We ran r2SCAN meta-GGA on Hg₂Ta₂O₇ pyrochlore and found that its depth of the self-trapped hole's level is 1.15 eV and its hole self-trapping energy is 0.383 eV.
We ran r2SCAN meta-GGA on triclinic NaSmF₄ [P1, no. 1] and found that its depth of the self-trapped hole's level is 4.60 eV, its hole self-trapping energy is 1.88 eV and its hole hopping barrier is 0.391 eV.
We ran r2SCAN meta-GGA on rhombohedral MgZrO₃ (magnesium zirconium trioxide) [R3c, no. 161] and found that its depth of the self-trapped hole's level is 2.06 eV, its hole self-trapping energy is 0.79 eV and its depth of the level of a hole self-trapped on O is 2.06 eV.
We ran r2SCAN meta-GGA on monoclinic Ag₂Al₂TeS₃ [C2, no. 5] and found that its depth of the self-trapped hole's level is 0.36 eV and its hole self-trapping energy is 0.08 eV.
When orthorhombic Ba₂Ta₂O₇ [Cmcm, no. 63] is calculated with r2SCAN meta-GGA, the depth of the self-trapped hole's level is 2.65 eV and the hole self-trapping energy is 0.93 eV.
We ran r2SCAN+rVV10 on KNd2CuS4 [Cmcm] and found that its depth of the self-trapped hole's level is 0.34 eV and its hole self-trapping energy is 0.03 eV.
We ran r2SCAN meta-GGA on rhombohedral Ba₃Mo₂O₉ [R-3c, no. 167] and found that its depth of the self-trapped hole's level is 2.12 eV and its hole self-trapping energy is 0.802 eV.
When aragonite-type barium carbonate is calculated with r2SCAN meta-GGA, the depth of the self-trapped hole's level is 1.89 eV, the hole self-trapping energy is 0.82 eV and the depth of the level of a hole self-trapped on O is 1.89 eV.